Calculated properties

clean GaSb(110), neutral Cd atom on Ga's site, 1.58 nm² cell by r2SCAN+rVV10 => Bader charge of the Cd atom (in the top atomic layer) 0.30 e, Bader charge of the Cd atom (in the second atomic layer) 0.29 e, Bader charge of the Cd atom (in the third atomic layer) 0.27 e, Bader charge of the Cd atom (in the fourth atomic layer) 0.28 e, Bader charge of the Cd atom (in the sixth atomic layer) 0.28 e
As2Se3 (space group C2/m), Cd on As's site, on the 4i site with 6 Se neighbours at a mean 2.68 Å by r2SCAN+rVV10 => Bader charge of the Cd atom (defect charge -1) 0.85 e